PBEsol run on Fe4Rh4Ni5 (P-1), neutral Rh vacancy, 26-atom cell finished: electronic density of states near the Fermi level (within about 0.4 eV) = 1.150 states/eV per atom, spin polarization near the Fermi level = -20.62 %, net magnetic moment of the simulation cell (spin only) = 32.16 μ_B, maximum local spin moment = 2.894 μ_B